{"formula": "α-cristobalite SiO2(101) with 4.9 single silanols per nm²", "case": "V atom (in Cl3V; bonded to 3 Cl, and to 2 O of the surface) of the adsorbed product of the step O-H* + VCl4 → O-VCl3* + HCl, coverage 0.61 per nm²", "xc": "r2SCAN ΔSCF on r2SCAN+rVV10 geometries", "remark": "not checked against measurements; the product may have lower forms; less sure, as electrons probably drifted into a level that the hole pulls down; about the mean of a spin-split line; less sure for a transition metal in a compound", "V 2p3/2 core-level shift relative to V bonded to O and 3 Cl in gas-phase VOCl3 [eV]": -1.81, "screening contribution to the V 2p3/2 CLS with respect to V bonded to O and 3 Cl in VOCl3(g) [eV]": -1.01}